| formula | space group | system | method | remark | result | experiment |
|---|---|---|---|---|---|---|
| Ca4H6BrCl | C2/m | +3% uniaxial strain along [010] | AM05 | - | harmonic mean of the directional hole effective masses 0.212 mₑ | - |
| zincblende BeS | - | -0.75% biaxial strain in the (111) plane | optPBE-vdW | - | calculated energy gap 3.3 eV | unstrained BeS (F-43m): band gap = 5.5 eV |
| RuWO4 | I41md | - | SevenNet-0 (machine-learned potential) | without LO-TO splitting | highest Γ-point phonon frequency 674 1/cm | - |
| Sn2CoNiPd4 | Pmmm, orthorhombic | - | HSE06 | - | net spin moment 0.2 μB per atom | - |
| Fe5Pt4Ni | Pmmm | - | PBEsol+DMFT | - | largest persistent d-electron local moment in the paramagnet 2.498 μ_B; instantaneous d-shell moment (maximum over sites) 2.759 μ_B | - |
| ScICl | P1, triclinic | -1.5% biaxial strain in the (001) plane | r2SCAN+D3(BJ) | - | atomic volume 29 Å^3/atom | - |
| PdRb2S2 | Cmc2_1, orthorhombic | - | r²SCAN | - | G_Hill 11.38 GPa; Young's modulus (Voigt–Reuss–Hill average) 30.82 GPa; Poisson's ratio (Voigt–Reuss–Hill average) 0.353; longitudinal wave speed cL in a polycrystal 3.480 km s⁻¹; polycrystalline transverse sound velocity 1.657 km s⁻¹ | - |
| Nb4W2Si3Ge | Amm2 | - | PET-MAD-S 1.6 (machine-learned potential) | - | atomic volume 15 Å^3/atom | - |